[r²SCAN+rVV10] triclinic C14H23NO2 (P-1): m_e* at 10° from a = 3.3 m_0, electron effective mass m_e* at 13° from the (001) normal = 6.0 m_0, electron effective mass m* along a direction tilted 4° from the reciprocal axis b* = 15 m_0
[DFT (r2SCAN)] hexagonal MgNi2Cu3 (P6/mmm): imaginary part of the interband dielectric function at 3 eV = 12, imaginary part of the interband dielectric function at 5 eV = 5.4
[hybrid DFT (HSE06)] monoclinic Er3Si3O10F (P21/c) (remark: 4f levels left out): theoretical energy gap = 7.04 eV
[DFT (r2SCAN)] monoclinic Ba2LaV3O11 (P21/c): electron DOS effective mass = 8.5 m_0, conduction band effective density of states N_c at 300 K = 6.2e+20 cm⁻³, spacing of the two lowest CBs = 0.00 eV, hole effective mass m_h* = 10 m_0, density-of-states mass m_d* for holes = 14 m_0, effective density of states in the valence band at 300 K = 1.3e+21 cm⁻³
[DFT (r2SCAN)] TiPd2Cu2 (C2/m): Pd quadrupolar coupling constant C_Q (absolute value) = 110 MHz, max. NQR freq. (Pd) = 31.9 MHz, V_zz(Cu) = 1.56 ×10²¹ V/m², Cu quadrupolar asymmetry parameter η_Q = 0.75, Cu quadrupolar coupling constant C_Q (absolute value) = 8.31 MHz, max. NQR freq. (Cu) = 4.53 MHz
[r²SCAN+rVV10] monoclinic NaTl2NpBr8 (P2/m): net spin moment = 0.00 Bohr magnetons per atom
[DFT (r2SCAN)] trigonal CsLiRuF6 (P312): V_zz(Cs) = -13.6 ×10²¹ V/m², Cs quadrupolar asymmetry parameter η_Q = 0.00, Cs quadrupolar coupling constant C_Q (absolute value) = 1.13 MHz, max. NQR freq. (Cs) = 0.242 MHz, V_zz(Li) = 0.011 ×10²¹ V/m², Li quadrupolar asymmetry parameter η_Q = 0.00
[DFT (r2SCAN)] tetragonal Y2Ni4Ge3Si (P-4m2): Ge 4p electron count per atom (filled states) = 3.1, band center ε_4p − E_F of occupied Ge states = -3.55 eV, Si 3p electron count per atom (filled states) = 2.9, band center ε_3p − E_F of occupied Si states = -3.90 eV
[DFT (r2SCAN)] orthorhombic ZrSi2 (Pnma): rigidity modulus = 89.0 GPa, modulus of elasticity = 213 GPa, Poisson coefficient = 0.20, theoretical density = 4.80 g/cm³, bulk modulus = 116 GPa, universal elastic anisotropy index = 0.61 [experiment: ZrSi2 (Cmcm): Young's modulus = 234.8 GPa (ceramic, 293 K, hot pressed, grain size 20-30 um), Poisson's ratio = 0.22; ZrSi2 (phase not stated): density = 4.88 g/cm³ (orthorhombic)]
[r²SCAN+U] tetragonal Rb2NaVOF5 (I4mm): formation energy from the elements = -3.06 eV per atom
[DFT (r2SCAN)] orthorhombic Cu3Au2Ge (Cmmm): Cu 3d electron count per atom (filled states) = 9.8, band center ε_3d − E_F of occupied Cu states = -2.90 eV, Au 5d electron count per atom (filled states) = 9.7, band center ε_5d − E_F of occupied Au states = -4.96 eV, Ge 4s electron count per atom (filled states) = 1.7, band center ε_4s − E_F of occupied Ge states = -8.60 eV
[DFT (r2SCAN)] rhombohedral Mn3CrS6 (R-3): theoretical band gap in the semiconducting spin channel = 1.47 eV